DFT results

Within r2SCAN, Cr2FeIr (Immm, no. 71) is found to have an Ir-site V_zz of 5.19 ×10²¹ V/m², an electric field gradient asymmetry η at the iridium nucleus of 0.74, a magnitude of the Ir quadrupole coupling constant of 102 MHz and a max. NQR freq. (Ir) of 55.7 MHz. K4HgSb2 (R-3m, no. 166) was studied in r2SCAN+rVV10, where its Hg-site V_zz equals -65.2 ×10²¹ V/m², its electric field gradient asymmetry η at the mercury nucleus equals 0.00, its magnitude of the Hg quadrupole coupling constant equals 610 MHz and its max. NQR freq. (Hg) equals 305 MHz. Within r2SCAN+rVV10, AgAu2PS4 (I222, no. 23) is found to have an Au-site V_zz of -43.4 ×10²¹ V/m², an electric field gradient asymmetry η at the gold nucleus of 0.30, a magnitude of the Au quadrupole coupling constant of 575 MHz and a max. NQR freq. (Au) of 292 MHz. Within r2SCAN, La4RhAg (C2/c, no. 15) is found to have a Rh-site V_zz of 15.9 ×10²¹ V/m², an electric field gradient asymmetry η at the rhodium nucleus of 0.42, an Ag-site V_zz of -3.26 ×10²¹ V/m² and an electric field gradient asymmetry η at the silver nucleus of 0.31. Ca2Pd3AuAl4 (P-4m2, no. 115) was studied in r2SCAN, where its Au-site V_zz equals 15.5 ×10²¹ V/m² and its electric field gradient asymmetry η at the gold nucleus equals 0.00. Within r2SCAN+rVV10, K3AuS2 (R-3c) is found to have an Au-site V_zz of -61.3 ×10²¹ V/m² and an electric field gradient asymmetry η at the gold nucleus of 0.00. Am2Pd3AuSi4 (P-4m2, no. 115) was studied in r2SCAN, where its Au-site V_zz equals -3.08 ×10²¹ V/m², its electric field gradient asymmetry η at the gold nucleus equals 0.00, its magnitude of the Au quadrupole coupling constant equals 40.8 MHz and its max. NQR freq. (Au) equals 20.4 MHz. Rb2OsBr4Cl2 (C2/m, no. 12) was studied in r2SCAN+rVV10, where its Os-site V_zz equals 23.0 ×10²¹ V/m² and its electric field gradient asymmetry η at the osmium nucleus equals 0.22. Within r2SCAN, KNa2Hg4 (I4/mmm, no. 139) is found to have a Hg-site V_zz of -14.4 ×10²¹ V/m², an electric field gradient asymmetry η at the mercury nucleus of 0.02, a magnitude of the Hg quadrupole coupling constant of 134 MHz and a max. NQR freq. (Hg) of 67.3 MHz. IrPt2Sb6 (P-31m) was studied in r2SCAN, where its Ir-site V_zz equals -11.8 ×10²¹ V/m², its electric field gradient asymmetry η at the iridium nucleus equals 0.00, its magnitude of the Ir quadrupole coupling constant equals 233 MHz, its max. NQR freq. (Ir) equals 117 MHz, its Pt-site V_zz equals 6.05 ×10²¹ V/m² and its electric field gradient asymmetry η at the platinum nucleus equals 0.00. Sc2Pt2Sn (P4/mbm, no. 127) was studied in r2SCAN, where its Pt-site V_zz equals 26.4 ×10²¹ V/m² and its electric field gradient asymmetry η at the platinum nucleus equals 0.57. SrLaIr4 (F-43m) was studied in r2SCAN, where its Ir-site V_zz equals -22.7 ×10²¹ V/m², its electric field gradient asymmetry η at the iridium nucleus equals 0.00, its magnitude of the Ir quadrupole coupling constant equals 447 MHz and its max. NQR freq. (Ir) equals 224 MHz. Within r2SCAN, Pt2BiTe (P-6m2, no. 187) is found to have a Pt-site V_zz of -11.2 ×10²¹ V/m² and an electric field gradient asymmetry η at the platinum nucleus of 0.00. PtAgB (R-3m, no. 166) was studied in r2SCAN, where its Pt-site V_zz equals -16.9 ×10²¹ V/m² and its electric field gradient asymmetry η at the platinum nucleus equals 0.00. Within r2SCAN, NbPdPtAl (P4mm, no. 99) is found to have a Pt-site V_zz of -0.59 ×10²¹ V/m² and an electric field gradient asymmetry η at the platinum nucleus of 0.00. Within r2SCAN+rVV10, PtRhTe4 (P2/m, no. 10) is found to have a Pt-site V_zz of 7.90 ×10²¹ V/m² and an electric field gradient asymmetry η at the platinum nucleus of 0.27.